Simulation summary

[PET-OMAD-S (machine-learned potential)] Mo₃InTe₃ [P6₃/m], +2% [112̄0] uniaxial strain (remark: without LO-TO splitting): maximum zone-center phonon frequency (no LO-TO splitting) = 267 cm⁻¹
[DFT-PBE] W₄Nb [I4/mmm] (remark: without LO-TO splitting): maximum zone-center phonon frequency (no LO-TO splitting) = 248 cm⁻¹
[PET-OMat-S (machine-learned potential)] MnCo₆ [Cmcm] (remark: without LO-TO splitting): maximum zone-center phonon frequency (no LO-TO splitting) = 329 cm⁻¹
[DFT-PBEsol] LiCaZn₂ [F4̄3m] (remark: without LO-TO splitting): maximum zone-center phonon frequency (no LO-TO splitting) = 312 cm⁻¹